Calculated properties

* initially bare TiN(100), then modified (N replaced by O: 5.6 per nm²), recoil ejection of Ti from the surface, kick along the outward normal to the Ti atom, which has 3 Ti-N and 2 Ti-O bonds to the surface and lies 0.27 Å below the highest atom, 0.71 nm² cell at 0 K: r2SCAN molecular dynamics (remark: not checked against measurements; the free atom's calculated spin isn't the real one's) threshold recoil energy Eth 7.63 eV, ratio of threshold recoil energy to frozen-atom removal energy 0.98
* surface obtained by adding 2.5 F atoms per nm² to bare Mo(100), recoil ejection of F from the surface, F knocked outward at 0° to the surface normal, no atom higher, 2 F-Mo bonds to the substrate, 0.79 nm² supercell at 0 K: r2SCAN molecular dynamics (remark: this method missed its lab check on differences between elements' cohesive energies; the fragment may still share charge with the slab where its flight was stopped) threshold recoil energy Eth 5.73 eV, ratio of threshold recoil energy to frozen-atom removal energy 1.02
* bare anatase TiO2(101), recoil ejection of O from the surface, highest-lying O (2 O-Ti bonds to the surface) kicked 25° from the outward normal at a random open azimuth, 1.16 nm² in-plane cell, 0 K: r2SCAN molecular dynamics (remark: not checked against measurements) threshold recoil energy Eth 9.28 eV, ratio of threshold recoil energy to frozen-atom removal energy 1.09
* H-terminated Si0.5Ge0.5(100)-(2×1), one H per dimer atom, with Cl replacing H at 6.5 nm⁻², recoil ejection of SiCl from the surface, center-of-mass impulse on SiCl along the outward normal, with its Si atom 2.03 Å below the highest atom and 3 Si-Ge bonds to the substrate, cell area 1.22 nm², T = 0 K: r2SCAN molecular dynamics (remark: not checked against measurements; the threshold for a recoil of one of its atoms alone could be quite different) threshold recoil energy Eth 7.35 eV, ratio of threshold recoil energy to frozen-atom removal energy 1.31
* surface obtained by adding 8.9 Cl atoms per nm² to bare Al(110), recoil ejection of AlCl2 from the surface, center-of-mass impulse on AlCl2 along the outward normal, with its Al atom 1.66 Å below the highest atom and 2 Al-Cl bonds to the substrate, cell area 0.90 nm², T = 0 K: r2SCAN molecular dynamics (remark: this method missed its lab check on differences between elements' cohesive energies; may be off, as the trajectory didn't conserve energy well; it passes close to another atom; the threshold for a recoil of one of its atoms alone could be quite different) threshold recoil energy at which the Al leaves as AlCl3 3.06 eV
* uncovered Ir(111) substrate, recoil ejection of Ir from the surface, kick 25° from the outward normal at a random open azimuth to the outermost Ir, which has 9 Ir–Ir bonds to the surface, 0.76 nm² cell at 0 K: r2SCAN molecular dynamics (remark: this method missed its lab check on differences between elements' cohesive energies) threshold recoil energy Eth 11.9 eV, ratio of threshold recoil energy to frozen-atom removal energy 1.33
* α-cristobalite SiO2(101) with 4.9 F per nm², then modified (O replaced by 2 F: 0.6 per nm²), recoil ejection of SiF2 from the surface, kick along the outward normal to the group SiF2 as a whole, which has 2 Si-O bonds to the surface and whose Si lies 1.00 Å below the highest atom, 1.63 nm² cell at 0 K: r2SCAN molecular dynamics (remark: not checked against measurements; the threshold for a recoil of one of its atoms alone could be quite different) threshold recoil energy at which the Si leaves as SiF2O 17.2 eV